Calculated properties

We ran DFT (PBE) on F6 Rb2 Sn1 (space group P-3m1) and found that its density is 4.055 g/cm³, its mean distance to the nearest neighbour is 2.232 Å, its lattice constant a is 6.193 Å, its lattice constant c is 4.976 Å and its mean distance from the Sn site to its 6 nearest neighbours is 2.004 Å.